Computed values

YbIr2 (space group Fd-3m), (100) surface, ending in 2 Ir over Yb and, on the other side, ending in Yb over 2 Ir
functional: r2SCAN
γ$_{avg}$: 2.14 J m⁻²
isotropic part of the mean tensile surface stress: 2.4 N/m

cubic Mg$_6$TiO$_8$ (space group Fm$\bar{3}$m, No. 225), chlorine atom occupying an oxygen lattice site, crystallographic site 24e, x/a = 0.23, y/b = 0, z/c = 0
functional: HSE06
ε(+1/0) − E$_v$: 4.12 eV
E$_c$ − ε(+1/0): 1.35 eV

monoclinic TiSnO$_3$ (space group P2$_1$/m, No. 11), indium atom occupying a tin lattice site
functional: r2SCAN+rVV10 with HSE06 band edges
ε(+1/0) − E$_v$: 1.18 eV
E$_c$ − ε(+1/0): 1.91 eV
ε(0/-1) − E$_v$: 1.25 eV
E$_c$ − ε(0/-1): 1.83 eV

orthorhombic Ga$_2$TaSbO$_8$ (space group Cmmm, No. 65), (010) surface plane, terminated by 2 O, with Ga$_2$TaSbO$_4$ beneath, from the bulk band edges
functional: r2SCAN
E$_{vac}$ − E$_{CBM}$: 5.33 eV

monoclinic Ca$_3$PtZn$_3$ (space group C2/m, No. 12)
functional: r2SCAN
atomic volume: 23.5 Å³ per atom

B-Ta$_2$O$_5$, gold interstitial
functional: r2SCAN with HSE06 band edges
remark: further charges may be stable
zero-phonon line for electron capture in charge state +3: 2.69 eV
reorganisation energy λ for electron capture by a centre of charge +3: 1.27 eV
mean phonon energy of the q → q − 1 electron-capture transition with q = +3: 63 meV
lower limit on the Huang–Rhys factor for electron capture by a center of charge +3: 20.2
classical NMP barrier (e⁻ capture, initial charge state +3): 0.40 eV
PL peak position for radiative electron capture by the +3 charge state: 1.42 eV

orpiment (As$_2$S$_3$) (space group P2$_1$/c, No. 14), missing arsenic atom, Wyckoff site 4e at 0.38, 0.18, 0.01, growth conditions giving the lowest defect formation energy
functional: r2SCAN+rVV10 with HSE06 band edges
defect formation energy at mid-gap: 1.09 eV

hexagonal UCr$_6$P$_4$ (space group P$\bar{6}$m2, No. 187), (10$\bar{1}$0) surface plane, terminated by 2 P, with Cr beneath
functional: r2SCAN
WF: 4.91 eV

4H-SiC, arsenic–hydrogen complex (As$_{Si}$–H$_{i}$)
functional: HSE06
pair binding energy for (As$_{Si}$-H$_{i}$)$^{+2}$ formed from As$_{Si}^{+1}$ + H$_{i}^{+1}$ (energy cost of separating the pair): -0.36 eV
pair binding energy for (As$_{Si}$-H$_{i}$)$^{0}$ formed from As$_{Si}^{+1}$ + H$_{i}^{-1}$ (energy cost of separating the pair): 0.43 eV

Sr4O(SeO3)Se2 (space group Pm), Sr vacancy, site 2c at 0.75 0.28 0.5
functional: r2SCAN with HSE06 band edges
remark: further charges may be stable
ε(0/-2) − E$_v$: 1.34 eV
E$_c$ − ε(0/-2): 2.01 eV

monoclinic ZrO2 (space group P21/c), Ca on Zr's site
functional: HSE06
remark: shallow levels aren't counted
q$_{min}$ (most negative stable charge): -2 e

tetragonal Si$_2$BP (space group I$\bar{4}$2d, No. 122), (101) surface plane, terminated by a half layer of Si, with P beneath, from the bulk band edges
functional: r2SCAN
ionisation energy: 5.18 eV